Crystal; Symmetry; Case; Functional; Remark; Result
ScBi2S4; R-3m; same cell size and shape as ScBi2Se4; HSE; doubtful: a control may not isolate what it is meant to, or may not be quite as described; density of states within about 0.2 eV of the Fermi level 0.621 states/eV per atom
MnAlB; Cmmm; on the lattice of MnGaB; optB86b-vdW; -; density of states within about 0.2 eV of the Fermi level 0.475 states/eV per atom
PdIn; Pm-3m; -; r²SCAN; -; "density of states within about 0.2 eV of the Fermi level 0.310 states/eV per atom; mean Fermi velocity 11.15 10⁵ m/s; shear modulus (Hill average) 33.96 GPa; Young's modulus (Hill average) 93.85 GPa; elastic constant C11 153.7 GPa; elastic constant C12 121.4 GPa"
Gd2Pd6In; P-3m1; -; r²SCAN; doubtful; density of states within about 0.2 eV of the Fermi level 0.355 states/eV per atom
ordered IrGe0.5Si0.5; P4/nmm; -; rSCAN; -; density of states within about 0.2 eV of the Fermi level 0.636 states/eV per atom
WCrPd4; P4/mmm; -; WC; "not the ground state; doubtful"; density of states within about 0.2 eV of the Fermi level 0.959 states/eV per atom
AgTeS2; Pmn2_1; -; r²SCAN; doubtful: the average over energy may be far from the value at the Fermi level itself, and can even change the other way; density of states within about 0.2 eV of the Fermi level 0.178 states/eV per atom
B2 MoW; Pm-3m; -; HSE; -; "density of states within about 0.2 eV of the Fermi level 0.422 states/eV per atom; mean Fermi velocity 6.601 10⁵ m/s"